Computed values

At the r2SCAN+rVV10 level, a film of cubic LiZn(111) on tetragonal TaNi₂(110) shows a work of separation of 2.77 J/m^2, a shortest interatomic distance across the interface of 2.37 Å and a ΔΦ (LiZn relative to TaNi₂) of -1.99 eV.
At the r2SCAN level, the TiN/AlSb(001) interface shows a specific interfacial energy of 1.56 J/m^2.
According to r2SCAN+rVV10, a film of orthorhombic InPO₄(010) on tetragonal Sr₄P₂O(110), lattice match 2 has a work of separation of 1.23 J/m^2, a shortest interatomic distance across the interface of 2.44 Å and an interfacial dipole energy of 4.40 eV.
At the r2SCAN level, zirconium nitride (Zr₂N) (space group #136) shows a shear modulus G of 77 GPa and a modulus of elasticity in tension of 202 GPa.
According to r2SCAN+rVV10, a film of hexagonal ZnO(0001)A on hexagonal WS₂(0001) has a work of separation of 0.585 J/m^2, a shortest interatomic distance across the interface of 2.59 Å and an interfacial dipole energy of 0.517 eV.
According to r2SCAN+rVV10, a film of cubic Ag(100) on cubic PbTiO₃(100) has a shortest interatomic distance across the interface of 2.43 Å and an interfacial dipole energy of 0.504 eV.
According to r2SCAN+rVV10, P63/mmc BN(0001) on Pnma TaVO5(100) has a work of separation of 0.131 J/m^2, a shortest interatomic distance across the interface of 2.64 Å and an interfacial dipole energy of -0.215 eV.
According to r2SCAN+rVV10, a film of orthorhombic WP₂(111) on trigonal BaMg₂P₂(0001) has a shortest interatomic distance across the interface of 2.24 Å and an interfacial dipole energy of 1.41 eV.